formula & space group & case & functional & remark & result & experiment \\
\hline
rock-salt SrTe & Fm-3m, #225 & - & PET-OMAD-S (machine-learned potential) & without LO-TO splitting & top zone-centre optical mode 119 1/cm & - \\
rock-salt YS & - & - & PW91 & - & average DOS within approximately ±0.4 eV of the Fermi level 0.419 states/eV per atom & - \\
TiCu & P4/mmm, #123 & cell parameters taken from TiAl & r2SCAN & doubtful & magnetic moment per atom 0.50 μB/atom & - \\
MoTi2N3 & I4/mmm & - & PBEsol & - & lowest q = 0 optical phonon frequency ν_opt (minus sign if imaginary) 99.83 1/cm & - \\
rock-salt NbC & - & at p = 6 GPa & PBEsol & - & lattice parameter a 4.421 Å; calculated density 8.062 g/cc; mean nearest-neighbour (NN) spacing 2.211 Å; shortest C nearest-neighbour distance 2.211 Å; longest center-to-vertex distance in the C coordination polyhedron 2.211 Å; dilatation ΔV/V -1.789 % & NbC (cubic, Fm-3m) at ambient pressure: density 7.82 g/cm³ (theoretical (fully dense)); NbC (rock salt, Fm-3m) at ambient pressure: a = 4.477 Å \\
cubic ZnSe & - & - & PBEsol & - & calculated bandgap energy 1.24 eV & band gap 2.58 eV (sphalerite, at Γ) \\
VMoC & I-4m2, #119 & - & r2SCAN & - & bulk modulus B 219 GPa & - \\
CaC2-type YC2 & - & -1% uniaxial strain parallel to [001] & PBEsol & without LO-TO splitting & top zone-centre optical mode 1666 1/cm & - \\